First-principles data

Calculations on a single N-for-O substitution in an amorphous oxide with cation composition In:Ga:Zn = 5:1:6 (on the site of a host O formerly bound to Zn (1.91 Å), Zn (1.93 Å), Zn (1.94 Å) and Zn (1.98 Å)) with HSE06 hybrid DFT (remark: a learned potential made the glass; not checked against measurements, and a related check on crystals missed; a single hole may be bound too weakly; one site in one model) yield an effective correlation energy U of 0.32 eV. With HSE06 hybrid DFT, we obtain for an O vacancy near the interface of amorphous HfO2 on amorphous InGaZn4O7 (6.7 Å into the amorphous InGaZn4O7 from interface 1, at a site bonded to 2 Ga + 1 Zn) (remark: one site in one model; not converged with the cell's size; a lower structure may be missing; this method missed its lab check) an effective correlation energy U (charge +1) of -2.36 eV. With r2SCAN meta-GGA, we obtain for an interstitial O2 molecule in amorphous In-Ga-Zn oxide (In:Ga:Zn = 1:2:1) (at a site beside a void where it rests at charge 0 as a triplet O2 molecule, with O bonded to no metal, and O bonded to no metal) (remark: a learned potential made the glass; not checked against measurements, and a related check on crystals missed; one site in one model) an effective correlation energy U of 0.26 eV. Calculations on self-trapped holes (a peroxide at charge +2) in amorphous In-Ga oxide (In:Ga = 1:2) (on atoms within a few Å of an O site at the top of the valence band, originally bonded to Ga at 1.84 Å, Ga at 1.88 Å, Ga at 1.96 Å) with HSE06 hybrid DFT (remark: a learned potential made the glass; not checked against measurements, and a related check on crystals missed; a single hole may be bound too weakly; one site in one model) yield an effective correlation energy U of -0.80 eV. Calculations on an O vacancy near the amorphous-Al2O3/bixbyite-In2O3(001) interface (7.3 Å into the bixbyite In2O3 from interface 1, at a site bonded to 4 In) with HSE06 hybrid DFT (remark: one site in one model; not converged with the cell's size; this method missed its lab check) yield an effective correlation energy U (charge +1) of 0.07 eV. Calculations on near-interface O vacancy in Al2O3/GaN(0001) (depth 4.7 Å in a-Al2O3 from interface 2 with the N face (000-1) of GaN, site with 3 Al neighbours) with TASK (remark: one site in one model; includes a wider rearrangement of the stack; a lower structure may be missing; the same calculation in HSE06 missed its lab check) yield an effective correlation energy U (charge +1) of 0.37 eV. Calculations on a single N-for-O substitution in an amorphous InGaZnO4 model obtained by cooling at 3 K ps⁻¹ (parent site O, CN = 3: Ga (1.82 Å), Zn (1.91 Å), In (2.07 Å)) with HSE06 hybrid DFT (remark: a learned potential made the glass; not checked against measurements, and a related check on crystals missed; a single hole may be bound too weakly; one site in one model) yield an effective correlation energy U of 0.66 eV. Calculations on N on O's site in amorphous In-Ga-Zn oxide (In:Ga:Zn = 2:1:2) (at an O site originally bonded to Zn at 1.88 Å, Ga at 2.07 Å, In at 2.16 Å, In at 2.34 Å) with HISS (remark: a learned potential made the glass; not checked against measurements, and a related check on crystals missed; a single hole may be bound too weakly; one site in one model) yield an effective correlation energy U of 0.17 eV. Calculations on a single N-for-O substitution in an amorphous oxide with cation composition In:Ga:Zn = 1:1:2 (at the oxygen site bound to zinc at 1.92 and 1.95 Å and to indium at 2.11 Å before defect formation) with HSE06 (relaxed in HSE06) (remark: a learned potential made the glass; not checked against measurements, and a related check on crystals missed; one site in one model; includes a lasting rearrangement of the glass) yield an effective correlation energy U of -0.59 eV. Calculations on O interstitial near the amorphous Al2O3/amorphous InGaZnO4 interface (0.5 Å inside a-InGaZnO4 from interface 1, coordinated by 1 O (q = +2) or by 2 Ga and 1 Zn (q = -2)) with r2SCAN meta-GGA (remark: one site in one model; the same calculation in HSE06 missed its lab check) yield an effective correlation energy U (charge +1) of 0.24 eV. With HSE06 hybrid DFT, we obtain for near-interface N vacancy in Al2O3/Al0.25Ga0.75N(0001) (in Al0.25Ga0.75N, 4.0 Å from interface 1 on its Ga face (0001) facing Al2O3, bonded to 2 Al and 2 Ga) (remark: one site in one model; this method missed its lab check) an effective correlation energy U (charge +2) of -0.02 eV, an effective correlation energy U (charge +1) of 2.72 eV and an effective correlation energy U (charge 0) of 0.25 eV. Calculations on H interstitial near the amorphous SiO2/amorphous InGaZnO4 interface (depth of 6.0 Å in amorphous SiO2 from interface 2, 1 O neighbor(s) in charge state +1, 1 Si neighbor(s) in charge state -1) with TASK (remark: one site in one model; its depth differs with its charge; the same calculation in HSE06 missed its lab check) yield an effective correlation energy U (charge 0) of -2.71 eV.